DFT results

With MACE-MPA-0 (machine-learned potential), we obtain for La₂IrO₅ [No. 87] a lowest optical phonon at the zone centre (negative if imaginary) of 75.94 cm⁻¹.

With GGA-PBEsol, we obtain for Ba4Hf3O10 [I4/mmm] a volume of 15.1 Å³ per atom.

With OFR2, we obtain for Ti₃Mo₅ [No. 123] (remark: doubtful: it includes the strain energy of another functional's geometry) a formation energy of -0.12 eV per atom.

Calculations on C8H10P2 [P21/c] with r²SCAN+D3(BJ)-ATM yield a volume of 11.2 Å³ per atom.

With AM05, we obtain for Si₂CGe [No. 26] a volume of 15.1 Å³ per atom.

Calculations on BaMnCO₃F₂ [No. 176] (spins ferromagnetic) with TASK yield a magnetic moment of 0.62 μB per atom.

With r²SCAN, we obtain for Ag2MgZrSeS3 [Pm] a volume of 21.9 Å³ per atom.

Calculations on Sn₂C₉Si₅ [No. 160] with r²SCAN yield a density of 4.413 g/cm³, a mean distance to the nearest neighbour of 1.807 Å, a lattice constant a of 3.063 Å, a lattice constant c of 67.49 Å and a mean distance from the C site to its 4 nearest neighbours of 1.872 Å.

With r²SCAN, we obtain for Cs₂Ag₂HfS₄ [No. 21] a hole mass (harmonic mean over directions) of 0.908 m_e.

With SOGGA, we obtain for O (oxygen) [No. 136] (at 6 GPa) a reflectance at 589 nm of 4.325 %, a refractive index at 589 nm of 1.525, an extinction coefficient at 589 nm of 0.002, a refractive index at 193 nm of 1.919 and an extinction coefficient at 193 nm of 0.593. Experiment gives O2 (solid) at ambient pressure a refractive index of 1.25 (4 K).

With SG4, we obtain for ScAgZn₆ [No. 65] (Cmmm order) a density of states within about 0.4 eV of the Fermi level of 0.427 states/eV per atom.

Calculations on C₅H₃IN₂O₂ [No. 1] (at 4 GPa) with HSE06+D3 yield a theoretical band gap of 2.20 eV.

With r²SCAN, we obtain for TiGe2 [I4/mmm] a density of states within about 0.2 eV of the Fermi level of 0.860 states/eV per atom and a mean Fermi velocity of 4.626 10⁵ m/s.

Calculations on FrAgSnCl₂F₄ [No. 5] with GGA-PBEsol yield an electron effective mass of 0.62 electron masses.

With r²SCAN+D4, we obtain for CuAsO₄ [No. 12] a hole mass (harmonic mean over directions) of 3.860 m_e.

Calculations on L12 LuGa₃ with r²SCAN yield a density of states within about 0.4 eV of the Fermi level of 0.360 states/eV per atom and a highest zone-centre vibration of the computed cell of 195.6 cm⁻¹.

With SCAN, we obtain for MgAg₂C₂O₆ [No. 147] (remark: doubtful) a hole mass (harmonic mean over directions) of 2.171 m_e.

Calculations on ordered Mo₀.₅W₀.₅Cr₅ [No. 2] with GGA-PBEsol yield a theoretical band gap of 0.00 eV.

With GGA-PBEsol, we obtain for ordered Mg₀.₂Zn₀.₈Se₀.₂Te₀.₈ [No. 160] a formation energy of -0.50 eV per atom.

Calculations on TaNb2MoCo8 [P3m1] with PET-OMat-S (machine-learned potential) yield a volume of 12.5 Å³ per atom.

Calculations on ordered Sn₀.₂Ge₀.₈Se [No. 12] (+1% uniaxial strain along [100], other dimensions held) with GAM yield a theoretical band gap of 0.27 eV.

With r²SCAN, we obtain for LiTaO₂ [No. 156] (P3m1 order with 38% unlike pairs) a formation energy of -2.31 eV per atom.

Calculations on ZnBi2Te [R3m] with rev-vdW-DF2 yield a volume of 34.1 Å³ per atom.

With GGA-PBEsol, we obtain for Li₄CdN₂ [No. 12] (+2.4% biaxial strain in the (0001) plane, other dimensions held) (remark: doubtful) an extinction coefficient at 589 nm of 0.703.